Computed values

oxygen vacancy, amorphous InGaZnO<sub>4</sub>, 3 K/ps cooling, N = 168 atoms, sample 4 | HISS + transition-state theory with r²SCAN prefactors (remark: a learned potential made the glass; not checked against measurements) | activation energy of the defect diffusion coefficient, charge +2, 100–400 °C: 2.13 eV | log10 of the frequency factor D<sub>0</sub> for diffusion in cm²/s, charge +2, 100–400 °C: -0.5
an isolated pair of neutral Tc and Lu atoms, lowest electronic state found, relative to the separate atoms | scalar-relativistic CCSD(T) (remark: not checked against measurements) | interaction energy ΔE<sub>int</sub> at 0.9 Å: 344.5 eV | interaction energy ΔE<sub>int</sub> at 1 Å: 204.0 eV | interaction energy ΔE<sub>int</sub> at 1.1 Å: 122.0 eV | interaction energy ΔE<sub>int</sub> at 1.2 Å: 73.23 eV | interaction energy ΔE<sub>int</sub> at 1.3 Å: 43.50 eV | interaction energy ΔE<sub>int</sub> at 1.4 Å: 25.17 eV
gaseous GeHF2⁻, singlet, anion of: difluorogermyl radical | ωB97X-D3(BJ) | zero-point energy: 0.275 eV
Br atom transfer from adsorbed AlH(CH<sub>3</sub>)Br to the Al-terminated Al<sub>3</sub>Ti(110) surface, leaving AlH(CH<sub>3</sub>)* | harmonic transition-state theory on r²SCAN+rVV10//rev-vdW-DF2 (remark: the same calculation in rev-vdW-DF2 missed its lab check on barriers) | log10(k<sub>f</sub>/s⁻¹) at 200 °C: 11.1 | log10(k<sub>f</sub>/s⁻¹) at 300 °C: 11.4 | log10(k<sub>f</sub>/s⁻¹) at 400 °C: 11.6 | log10(k<sub>rev</sub>/s⁻¹) at 300 °C, per site at unit coverages: 12.4 | log10 of the reaction probability per gas-surface collision at 300 °C: 0.0
Ge(111) terminated by one H atom per outermost Ge atom, reaction Ge-H* + Hf(NMe2)4 → Ge-Hf(NMe2)3* + HNMe2 (ligand exchange on a hydrogen-ended surface), 1.25 nm² surface cell | ωB97M-V//r²SCAN+rVV10 (remark: not checked against measurements) | pre-reaction adsorption energy, negative when bound: -0.73 eV | E<sub>rxn</sub> (separated products vs. separated reactants): -0.50 eV | product-complex energy relative to the separated reactants (products adsorbed, not yet desorbed): -0.90 eV | desorption energy E<sub>des</sub> (gaseous product): 0.40 eV
As dangling bond (backed by one Al, one Ga and one In) with S in place of the As near the interface of Al2O3 on As-terminated In0.5Ga0.5As(001), site in In<sub>0.5</sub>Ga<sub>0.5</sub>As, distance to interface 2 = 0.8 Å, lower (001) face with As termination, next to Al<sub>2</sub>O<sub>3</sub> | HISS (remark: one site in one model; the defect moves or rebonds away from this site; not checked against measurements) | passivation reaction energy (negative if exothermic) exchanging atoms with orthorhombic S8 and grey As (Fermi level at mid-gap of In0.5Ga0.5As): -1.03 eV
the gas-phase dissociation HfH2F2 → HfHF2 + H | CCSD(T)//ωB97X-D3(BJ) (remark: not checked against measurements) | BDE(0 K): 3.43 eV
Hf<sub>0.5</sub>Zr<sub>0.5</sub>O<sub>2</sub> in the tetragonal P42/nmc phase, in-plane lattice fixed to the polar phase's (101) plane at -3% biaxial strain, most stable orientation of this phase, one Hf<sub>16</sub>Zr<sub>16</sub>O<sub>64</sub> special quasirandom structure | r²SCAN+rVV10 | ECN of Hf: 6.5 | mean bond length of hafnium atoms: 2.115 angstrom | ECN of Zr: 6.5 | mean bond length of zirconium atoms: 2.130 angstrom | ECN of O: 3.3 | mean bond length of oxygen atoms: 2.123 angstrom
reaction CoCp(CO)2(g) + 6 SiH2Cl2(g) → CoSi2(s) + 4 SiHCl3(g) + 5/2 C2H2(g) + 2 CO(g) + 4 H2(g) | RPBE//rev-vdW-DF2 (remark: this method missed its lab check, putting depositions too far uphill) | ΔE<sub>rxn</sub> (electronic): 5.05 eV | thermodynamic driving force as ΔG of reaction at 200 °C, each gas at 1 bar: 1.27 eV | thermodynamic driving force as ΔG of reaction at 300 °C, each gas at 1 bar: 0.59 eV | thermodynamic driving force as ΔG of reaction at 400 °C, each gas at 1 bar: -0.11 eV
second transition state in the aqueous oxidation of the Si-Si bond of SiH(OSiH3)2-SiH3 (a cluster model of silicon's native oxide) by HO2⁻, 3 further explicit waters, etchant at 1 mol/L, multistep oxidation; at this point: Si-O forms, Si-Si breaks and O-O breaks | ωB97M-V/SMD//B3LYP-D4 | Wiberg bond order (WBO) of the silicon–silicon bond to the leaving group: 0.64 | charge of the central Si in Knizia's intrinsic atomic orbital scheme: 1.34 e | leaving Si atom charge (IAO): 0.30 e
H-capped Si<sub>0.5</sub>Ge<sub>0.5</sub>(100)-(2×1) (one H per dimer atom) after uptake of 4.9 HCl per nm², 1.23 nm² surface cell | r²SCAN+rVV10 (remark: a rebuilt layer, which a real surface needn't reach; from a provisional projection; one random arrangement of the alloy) | mean ICOHP of the intact back bonds to Ge, Si before the modification (surface Ge bonded to 1 H of the added atoms): -5.23 eV | mean ICOHP of the intact back bonds to Ge, Si after the modification (surface Ge bonded to 1 H of the added atoms): -5.41 eV
Si [Fd-3m], Au dopant on the Si lattice site at the positive (interstitial) Frank partial, Burgers vector 1/3⟨111⟩, line along ⟨110⟩, fault plane (111), core structure: 5/7 ring, with every atom fourfold, one defect per 15.4 Å of line | DFT (r2SCAN) (remark: this method missed its lab check) | dislocation binding energy for a Fermi level 0.16 eV above the valence band maximum, positive if attractive: 1.79 eV | dislocation binding energy for a Fermi level 0.42 eV above the valence band maximum, positive if attractive: 2.05 eV
a-In–Ga–Zn–O with cation ratio In:Ga:Zn = 2:1:1, O atom (bonded to 1 In, 1 Ga and 1 Zn; 3.61 Å from the defect) at an O vacancy (charge +2; the missing O was bonded to 3 In and 1 Zn; nearest metals In at 2.2 Å, In at 2.2 Å, In at 2.4 Å, Zn at 2.9 Å and In at 3.6 Å) | LAK on r²SCAN geometries (remark: such values missed their lab check; a learned potential made the glass; includes a lasting rearrangement of the glass) | C_Q (e²qQ/h) of ¹⁷O: 4.32 MHz
a shorted capacitor of tetragonal (P4mm) PbTiO3 (001) between Pt(001) electrodes, 17 cation planes thick, ending in TiO2, at -1% biaxial strain, fcc Pt strained to fit the film, abrupt single-domain model | TASK on r²SCAN+rVV10 geometries (remark: not checked against measurements) | out-of-plane electric field in the film (negative when opposite to the polarization): -0.3 MV/cm
gas-phase ion-pair formation e⁻ + SnMe3(dmae) → SnMe3⁻ + dmae⁺ (rearranged) + e⁻, dmae: 2-dimethylaminoethoxo | PBE0-D3(BJ)//ωB97X-D3(BJ) (remark: not checked against measurements) | thermochemical threshold E<sub>th</sub>(0 K): 6.91 eV
amorphous Si<sub>2</sub>N<sub>2</sub>O slab bearing NH<sub>2</sub> (1.7 nm⁻²), OH (3.4 nm⁻²) and NH (3.4 nm⁻²), tetrakis(ethylmethylamido)hafnium adsorbed, surface cell area 1.18 nm², p = 10 Pa | transition-state theory on HSE06-D3(BJ)//r²SCAN+rVV10 (remark: not checked against measurements; crowded by its periodic images; one patch of a glass that a learned potential made; the slab has a lower form) | base-10 logarithm of the equilibrium fractional coverage of the intact adsorbate at 250 °C, without reactions: -5.9